- HfInNY2 [P4/mmm, No. 123]: SevenNet-0 (machine-learned potential) bulk modulus K 90 GPa
- α-N2SZr2: PET-OMAD-S (machine-learned potential) bulk modulus K 163 GPa
- Rh4W [I4/mmm, No. 139]: GGA-PBEsol bulk modulus K 292 GPa
- AlC2MoTi2 [P3m1, No. 156]: GGA-PBEsol bulk modulus K 189 GPa
- Al2PdSe4 [P-42m, No. 111]: GGA-PBEsol bulk modulus K 42 GPa
- K2SbScTe4 [P2/m, No. 10]: SevenNet-0+D3(BJ) (machine-learned potential) bulk modulus K 31 GPa
- CuIrMg4 [P4/mmm, No. 123]: GGA-PBEsol bulk modulus K 58 GPa
- NbFeIr6 [P-6m2]: HSE (remark: not the ground state) bulk modulus K 334 GPa
- AuPdZr2 [P4/mmm, No. 123]: GGA-PBEsol bulk modulus K 142 GPa
- Au3CuIn8 [Pm-3m, No. 221]: r²SCAN bulk modulus K 72 GPa
- CuHfIr2 [P4/mmm, No. 123]: optPBE-vdW bulk modulus K 221 GPa
- Ta3TiW4 [Pmm2, No. 25]: GGA-PBEsol bulk modulus K 243 GPa
- BGa3NSb3 [Cm, No. 8]: MACE-MPA-0 (machine-learned potential) (remark: doubtful: it relaxed to a cell whose proportions differ from the given one's by over 8%) bulk modulus K 33 GPa
- Al2AsGaIn2P4 [Imm2, No. 44]: PET-OMat-S+D3(BJ) (machine-learned potential) bulk modulus K 73 GPa
- Al2As7Ga3In2 [R3m, No. 160]: PET-MAD-S 1.6 (machine-learned potential) bulk modulus K 62 GPa
- BaPd2Al3 [P6/mmm]: PET-OMAD-S (machine-learned potential) bulk modulus K 85 GPa
- Ba2GaO6Sb [Fm-3m, No. 225]: GGA-PBEsol bulk modulus K 153 GPa
- LaNSbZn [R3m, No. 160]: MACE-MPA-0 (machine-learned potential) bulk modulus K 58 GPa
- Au2SnSb [R-3m]: MACE-MPA-0 (machine-learned potential) bulk modulus K 64 GPa
- WMoRu4Ag2 [Amm2]: GGA-PBEsol bulk modulus K 244 GPa
- Al3Ni2Rh [P4/mmm, No. 123]: GGA-PBEsol bulk modulus K 185 GPa
- GaLaSe2 [Pmn2_1, No. 31]: HSE bulk modulus K 58 GPa
- NiPtTa6 [Pm-3, No. 200]: MACE-MPA-0 (machine-learned potential) bulk modulus K 226 GPa
- Bi2La3Sb [P-3m1, No. 164]: MACE-MPA-0 (machine-learned potential) bulk modulus K 48 GPa
- Al2SeSn [I-42d, No. 122]: GGA-PBEsol bulk modulus K 51 GPa
- BiIn4Sb3 [P-43m, No. 215]: GGA-PBEsol bulk modulus K 41 GPa
- CuPt4 [I4/mmm, No. 139]: EAM (force field) bulk modulus K 244 GPa
- AgLiO4S [I-4, No. 82]: PBEsol+D3 bulk modulus K 50 GPa
- Ag2Ca4IrN2Rh [I4/mmm, No. 139]: HSE bulk modulus K 79 GPa
- CaSe2Zn [R-3m, No. 166]: HSE bulk modulus K 63 GPa
- BiF4K [I4_1/amd, No. 141]: SevenNet-l3i5 (machine-learned potential) bulk modulus K 56 GPa
- CuTi2W [Fm-3m, No. 225]: EAM (force field) bulk modulus K 151 GPa